| Crystal | Symmetry | Theory | Remark | Result |
|---|---|---|---|---|
| MoPd5 | #189 | EAM (force field) | - | Hill-averaged shear modulus GH 37.82 GPa; E_Hill 105.3 GPa; C11 218.9 GPa; C12 148.6 GPa; C13 115.5 GPa; C33 279.0 GPa |
| YLuBi2O8 | C2 | SevenNet-0 (machine-learned potential) | - | Hill-averaged shear modulus GH 50.40 GPa; E_Hill 131.7 GPa; Voigt-Reuss-Hill Poisson ratio ν_VRH 0.306; longitudinal sound speed in the polycrystalline material 4.657 km/s; aggregate shear-wave velocity VS 2.460 km/s; elastic Debye temperature θD 344.2 K |
| Pt5PdCo4Ni2 | #44 | EAM (force field) | - | Hill-averaged shear modulus GH 62.57 GPa; E_Hill 171.7 GPa; maximum zone-centre vibrational frequency of the computational cell 250.8 1/cm; Voigt-Reuss-Hill Poisson ratio ν_VRH 0.372; longitudinal sound speed in the polycrystalline material 4.455 km/s; aggregate shear-wave velocity VS 2.010 km/s |
| VMoP2 | #164 | PET-MAD-S 1.6 (machine-learned potential) | - | Hill-averaged shear modulus GH 156.8 GPa; E_Hill 373.1 GPa; C11 331.9 GPa; C12 87.44 GPa; C13 147.1 GPa; C33 405.6 GPa |
| TiAuAl | #107 | EAM (force field) | doubtful: it relaxed to a cell whose proportions differ from the given one's by over 8% | Hill-averaged shear modulus GH 18.99 GPa; E_Hill 53.10 GPa; C11 133.2 GPa; C12 60.14 GPa; C13 76.98 GPa; C33 94.50 GPa |
| CuCd2GaTe2S2 | #5 | PET-OMat-S (machine-learned potential) | - | Hill-averaged shear modulus GH 19.31 GPa; E_Hill 51.17 GPa; maximum zone-centre vibrational frequency of the computational cell 286.4 1/cm; E_mix (ref. CuCd2GaTe4 and CuCd2GaS4, both I-42m) 25.95 meV/atom; Voigt-Reuss-Hill Poisson ratio ν_VRH 0.325; longitudinal sound speed in the polycrystalline material 3.772 km/s |
| CsHSe | R3m | PET-OMat-S (machine-learned potential) | - | Hill-averaged shear modulus GH 2.88 GPa; E_Hill 7.75 GPa; C11 15.64 GPa; C12 8.62 GPa; C13 5.59 GPa; C33 8.69 GPa |
| Sr4YTe5 | #87 | PET-OMAD-S (machine-learned potential) | - | Hill-averaged shear modulus GH 23.19 GPa; E_Hill 57.88 GPa; C11 85.76 GPa; C12 18.95 GPa; C13 9.19 GPa; C33 97.84 GPa |
| NaBTiO4 | #82 | GGA-PBEsol | - | Hill-averaged shear modulus GH 33.56 GPa; E_Hill 84.92 GPa; C11 112.4 GPa; C12 26.98 GPa; C13 38.96 GPa |
| La2Pd2Ge | #127 | MACE-MPA-0 (machine-learned potential) | - | Hill-averaged shear modulus GH 25.08 GPa; E_Hill 67.18 GPa; C11 91.52 GPa; C12 58.83 GPa; C13 57.74 GPa; C33 95.28 GPa |
| Al4PAsSb2 | Amm2 | PET-OMat-S (machine-learned potential) | - | Hill-averaged shear modulus GH 33.87 GPa; E_Hill 85.35 GPa; Voigt-Reuss-Hill Poisson ratio ν_VRH 0.260; Vickers hardness (empirical model) 5.115 GPa; longitudinal sound speed in the polycrystalline material 5.345 km/s; aggregate shear-wave velocity VS 3.044 km/s |
| HfMo2N3 | #182 | PET-OMat-S (machine-learned potential) | - | Hill-averaged shear modulus GH 162.4 GPa; E_Hill 411.8 GPa; C11 427.6 GPa; C12 188.9 GPa; C13 209.7 GPa; C33 642.1 GPa |
| Au3TaSe4 | #215 | PET-OMat-S (machine-learned potential) | - | Hill-averaged shear modulus GH 11.87 GPa; E_Hill 31.19 GPa; C11 48.88 GPa; C12 17.52 GPa; C44 9.84 GPa; Voigt-Reuss-Hill Poisson ratio ν_VRH 0.314 |
| IrCo4Al5 | #123 | MACE-MPA-0 (machine-learned potential) | - | Hill-averaged shear modulus GH 115.1 GPa; E_Hill 289.7 GPa; C11 330.4 GPa; C12 131.2 GPa; C13 142.8 GPa; C33 308.9 GPa |
| YLuSi2 | #6 | PET-MAD-S 1.6 (machine-learned potential) | - | Hill-averaged shear modulus GH 60.04 GPa; E_Hill 144.4 GPa; E_mix (ref. YSi and LuSi, both Cmcm) 19.46 meV/atom; Voigt-Reuss-Hill Poisson ratio ν_VRH 0.203; longitudinal sound speed in the polycrystalline material 5.013 km/s; aggregate shear-wave velocity VS 3.062 km/s |
| Cu2ZnGeTeSe3 | #8 | PET-MAD-S 1.6 (machine-learned potential) | - | Hill-averaged shear modulus GH 26.09 GPa; E_Hill 68.35 GPa; maximum zone-centre vibrational frequency of the computational cell 241.9 1/cm; E_mix (ref. Cu2ZnGeTe4 and Cu2ZnGeSe4, both I-42m) 9.802 meV/atom; Voigt-Reuss-Hill Poisson ratio ν_VRH 0.310; longitudinal sound speed in the polycrystalline material 4.092 km/s |